According to r2SCAN on HSE06 geometries, substitutional Ni in diamond cubic elemental silicon (charge -2, spin 1, about C3v symmetry, nucleus: Si with 4 Si at 2.33 to 2.36 Å, 3.75 Å from the atom with the most spin, mean of 3 alike) (remark: the isotropic part lacks core polarization) has a ²⁹Si isotropic hyperfine coupling constant of -13.1 MHz and an anisotropic part b of the silicon-29 hyperfine interaction (where A∥ = a + 2b) of -1.63 MHz.